First-principles data

According to DFT (PBEsol), diffusion of the pair of substitutional P and a vacancy on Si sites along the (110) twin boundary in MnP-type NiSi (remark: not checked against measurements) has a segregation energy from the same defect in bulk NiSi (negative if bound) of -0.77 eV.